DFT results

Formula & Case & Theory & Remark & Result \\
\hline
hydrolytic scission, facilitated by aqueous H$_3$PO$_4$, of the silicon–nitrogen bond in SiH$_3$-NHSiH$_3$ (a cluster representing hydrogen-rich nitride or polysilazane) & 3 further explicit waters, etchant at 1 mol/L, associative path & PBE0-D3(BJ)/SMD//B3LYP-D4 & this method missed its lab check; in ωB97M-V/SMD it lies below a neighboring minimum, so is no barrier from that side & relative Gibbs energy of TS2 (Si-N cleavage and H transfer, 25 °C, separated reactants = 0) 16.8 kJ mol⁻¹ \\
beta-Si$_3$N$_4$ & vacancy on the nitrogen sublattice (VN), on the N site with 3 Si neighbours at a mean 1.73 Å, net spin 0 μB at charge +3 and 1 μB at charge +2 & HSE06 & one charge is never the lowest (negative U); such barriers missed their lab check, and real ones can be far lower & Marcus activation energy for electron capture by the defect in charge state +3 1.02 eV; height of the crossing point above the initial-state minimum in the configuration coordinate diagram, hole capture at q = +2 0.09 eV; Marcus hole-capture barrier, q = +2 0.09 eV \\
c-Si & pair made of a substitutional boron dopant and a substitutional bismuth dopant (BSi–BiSi), charge 0, C3v symmetry, local vibrational mode: the only one, 2-fold degenerate & r2SCAN & - & harmonic vibrational frequency shift on substituting ¹⁰B for the defect's ¹¹B 25.3 cm⁻¹ \\
aqueous conversion of [Cu(H2P2O7)(H2O)5] (octahedral, doublet, ligand bound by 1 phosphoryl O, protonated at phosphoryl O ×2) to [Cu(H2P2O7)(H2O)3] (square pyramidal, doublet, ligand bound by 2 phosphoryl O, protonated at phosphoryl O ×2) & balanced by liquid water; ligand, in any protonation state: pyrophosphate & r2SCAN-D4/SMD//B3LYP-D4 with no outer waters & not checked against measurements & standard free energy change ΔG° at 25 °C -9.5 kJ mol⁻¹ \\
Cl-atom loss on electron ionization of gaseous SO$_2$Cl$_2$ (products: SO$_2$Cl⁺ + Cl + 2 e⁻) & - & PBE0-D3(BJ)//ωB97X-D3(BJ) & not checked against measurements & E$_{th}$ (thermochemical, 0 K) 12.56 eV \\
*RhH(PF$_3$)$_2$ → *Rh(PF$_3$)$_2$ + *H over Rh(111) & - & harmonic transition-state theory on r2SCAN+rVV10//rev-vdW-DF2 & the same calculation in rev-vdW-DF2 missed its lab check on barriers; the slab's lower magnetic state isn't used & log₁₀(k_−1/s⁻¹), reverse step, per site with θ = 1 for each reacting adsorbate, T = 300 °C 12.5 \\
SiH$_2$Cl$_2$ adsorbed on the clean β-Ga$_2$O$_3$(010) surface & coverage 0.73 per nm², reacted: split into SiH2 (on O) and 2 × Cl (on Ga), 2 Si-Cl bonds opened & HSE06-D3//r2SCAN+rVV10 & not checked against measurements; the surface is metastable, as it has a lower form; other products may be lower & reactive adsorption energy from the gas (negative if exothermic) -4.16 eV \\
wurtzite Al0.75Sc0.25N with Zn on 4.17% of the cation sites and O on 4.17% of the anion sites & stress-free, one quasi-random Al34Sc12Zn2N46O2 cell, single domain & LDA & not checked against measurements & elastic modulus C11 316 GPa; elastic modulus C12 151 GPa; elastic modulus C13 134 GPa; elastic modulus C33 230 GPa; elastic modulus C44 98 GPa \\
amorphous In-Ga-Zn oxide (In:Ga:Zn = 4:2:3) & In atom (bonded to 6 O; 2.65 Å from the defect) at an O vacancy (charge +2; the missing O was bonded to 2 In, 1 Ga and 1 Zn; nearest metals Zn at 2.0 Å, In at 2.2 Å, Ga at 2.3 Å, In at 2.6 Å and Zn at 3.1 Å) & HSE06 on r2SCAN geometries & such values missed their lab check, which had only other elements; a learned potential made the glass & ¹¹⁵In quadrupolar coupling constant C_Q 144 MHz \\
hydroxylated α-cristobalite SiO$_2$(101) with 4.9 single silanols per nm² & reaction O-HfCl3* + H2O → O-HfCl2(OH)* + HCl (co-reactant's ligand exchange; following O-H* + HfCl4 → O-HfCl3* + HCl; the grafted Hf is bonded to one O and one OH of the surface), 1.63 nm² cell & transition-state theory on HSE06-D3(BJ)//r2SCAN+rVV10 & r2SCAN+rVV10 missed its lab check on barriers; the products lie above the transition state & log10 of the gas-surface reaction rate in s⁻¹ per free site at a reactant gas pressure of 1 Torr and 200 °C 2.1; log10 of the gas-surface reaction rate in s⁻¹ per free site at a reactant gas pressure of 1 Torr and 300 °C 2.3; log10 of the gas-surface reaction rate in s⁻¹ per free site at a reactant gas pressure of 1 Torr and 400 °C 2.4; log10(k/s⁻¹) from the adsorbed state at 100 °C 0.9; log10(k/s⁻¹) from the adsorbed state at 200 °C 3.6; log10(k/s⁻¹) from the adsorbed state at 300 °C 5.4 \\
defect complex of an oxygen vacancy and an added selenium atom near the a-Al$_2$O$_3$/a-InGaZnO$_4$ heterointerface & 0.6 Å into the amorphous Al2O3 from interface 1 & r2SCAN & one site in one model; a lower structure may be missing; includes a wider rearrangement of the stack; not checked against measurements & energy gain on capture of a free Se atom (positive if bound) without change of the charge state +2 0.22 eV; dissociation energy for release of a free Se atom, E$_F$ = E$_{CBM}$ of a-InGaZnO$_4$ 0.55 eV \\
elementary step CH$_2$CHCHCH$_2$O* + O* → CH$_2$CHCHCHO* + OH* on Ir(211) & - & optB88-vdW//rev-vdW-DF2 & the same calculation in rev-vdW-DF2 missed its lab check & ΔE‡ from the separately adsorbed reactants 2.29 eV \\